formula  symmetry  system  theory  remark  result
Hf5VRu4  P4/mmm  (110) surface plane, 4.5 Å thick layer  PBEsol+DMFT  not the ground state  largest persistent d-electron local moment in the paramagnet 0.572 Bohr magnetons; largest instantaneous d-shell magnetic moment 2.083 Bohr magnetons; quasiparticle mass enhancement 1/Z 1.144
Cd3Hg2Te5  Cm  neutral Cd antisite on the Hg site (CdHg), simulation box of 30 atoms  HSE06 hybrid DFT  -  calculated largest spacing between adjacent energy levels near the Fermi level 0.892 eV; calculated HOMO-LUMO gap 0.892 eV
HfSnS2Se2  C2  P substituting for S (3-fold site), 1 in 8  N12  doubtful: it includes the strain energy of another functional's geometry  ΔE_sub 1.47 eV
FeCo9  P-6m2  Ni at the Co position (NiCo) (site 5 of 5), doped with 11.1% nickel  revTPSS  -  DOS near E_F (about ±0.4 eV) 0.888 states/eV per atom; spin polarization near the Fermi level -62.03 %; total spin magnetic moment of the cell 16.62 Bohr magnetons; largest on-site spin moment 2.490 Bohr magnetons
Cu2CdGeSe2Te2  C2  -  HSE06 hybrid DFT  doubtful  calculated largest spacing between adjacent energy levels near the Fermi level 0.766 eV
wurtzstannite Cu2HgGeS4  -  In at the Ge position (InGe), 1 out of 4  HSE06 hybrid DFT  -  calculated HOMO-LUMO gap 0.000 eV
HfZrS2Se2  P21/m  -  DFT-LDA  doubtful: it includes the strain energy of another functional's geometry  enthalpy of formation -1.50 eV atom⁻¹
HfTiSi2O8  Immm  (010) surface plane, 9.4 Å thick layer  HSE06 hybrid DFT  -  calculated electronic band gap 2.52 eV